DFT results

crystal & system & method & remark & result \\
\hline
amorphous SiO2 with 4.1 OH per nm² & reaction SiMe3(NHSiMe3) → hmds* + H* (by N-H scission, opening one of the surface's Si-O bonds; SiMe3(NHSiMe3) = hexamethyldisilazane), 1.45 nm² cell & ωB97M-V//r²SCAN+rVV10 & r2SCAN+rVV10 missed its lab check on barriers; one patch of a glass that a learned potential made; the adsorbed and transition states count from slightly different forms of the surface; the slab has a lower form & activation barrier relative to the adsorbed state 1.19 eV \\
H-covered pseudomorphic Si$_{0.5}$Ge$_{0.5}$(001)-2×1 with the in-plane lattice of Si, film strain −2.0% & reaction BH3(g) + H* → BH2* + H2(g) (exchange with a surface group; the two bonds swap partners) at a surface Si atom, A = 2.36 nm² per surface cell & rev-vdW-DF2//r²SCAN+rVV10 & not checked against measurements; one random arrangement of the alloy; other bonds change too & E$_{a}$ from an intermediate 0.61 eV; E$_{TS}$ relative to separated reactants -0.17 eV; reverse reaction barrier relative to the adsorbed product state 0.05 eV; overall activation energy, largest rise from any state to a later one, with desorption included 0.61 eV \\
H-terminated Si(110) & reaction Si2H6(g) + H* → SiH3* + SiH4(g) (exchange with a surface group; the molecule's Si atom gives one of its own H atoms to the leaving group, and takes the surface's) at a surface Si atom, A = 1.25 nm² per surface cell & HSE06-D3(BJ)//r²SCAN+rVV10 & not checked against measurements & E$_{a}$ from the adsorbed state 1.80 eV; E$_{TS}$ relative to separated reactants 1.46 eV; reverse reaction barrier relative to the adsorbed product state 1.99 eV; overall activation energy, largest rise from any state to a later one, with desorption included 1.80 eV \\
β-Si$_{3}$N$_{4}$(0001) surface with 6.0 NH$_{2}$/nm² and 6.0 NH/nm² & reaction N-SiH2(NEt2)* + N → N-SiH(NEt2)* + NH (hydrogen abstraction by a radical; following N-H* + SiH2(NEt2)2 → N-SiH2(NEt2)* + HNEt2; the grafted Si is bonded to one NH of the surface), in-plane supercell area of 1.50 nm² & HSE06-D3(BJ)//r²SCAN+rVV10 & not checked against measurements & activation energy E$_{a}$ measured from the adsorbed state 0.32 eV; TS energy relative to isolated reactants 0.25 eV; reverse barrier height measured from the adsorbed product state 0.33 eV; overall activation energy (maximum energy increase from any state to any later state, including desorption) 0.33 eV \\